At the transition-state theory on ωB97M-V//r2SCAN+rVV10 level, bis(tert-butylimido)bis(dimethylamido)molybdenum adsorbed on a full inhibitor layer of trimethoxy(propyl)silane (bound by Si(nPr)(OMe)3 + H* → SiC5H13O2* + CH4O; 2.8 per nm²), less one molecule per cell, on non-crystalline SiO2 with 4.1 surface OH groups per square nanometer (1.45 nm² supercell, gas pressure 10 Pa) (remark: not checked against measurements; one patch of a glass that a learned potential made; the slab has a lower form; with estimated vibrations) shows a log10 of the equilibrium fractional coverage by the intact molecule, ignoring reactions (250 °C) of -6.2.